First-principles data

C1 S2 Y6 [C2/m, no. 12] | r2SCAN+rVV10 | shear modulus of elasticity 30.0 GPa | modulus of elasticity in tension 77.7 GPa | negative ratio of transverse to axial strain 0.29 | D_calc 4.51 g/cm³ | K 62.8 GPa | universal anisotropy factor AU 1.5